Experiment gives MgSiO3 (enstatite, Pbca) a band gap of 8.8 eV (300 K, normal-incidence specular reflectance).
Q: What does HSE03 give for akimotoite (MgSiO3) [R-3]?
A: The calculated electronic band gap is 8.04 eV.

Q: What does DFT (r2SCAN) give for monoclinic barium lanthanum niobium oxide (Ba2LaNbO6) [C2/m]?
A: The calculated electronic band gap is 3.59 eV.

When unstrained Ta2O5 (phase not stated) is measured, the band gap is 3.9 eV.
Q: What does DFT (PBEsol) give for orthorhombic tantalum oxide (Ta2O5) [Cmmm] (ε_[010] = +1.6%, uniaxial)?
A: The calculated electronic band gap is 2.15 eV.

Experiment gives AgGaO2 (β, cristobalite type) a band gap of 2.18 eV.
Q: What does rev-vdW-DF2 give for AgGaO2 [P4/mmm]?
A: The calculated electronic band gap is 0.00 eV.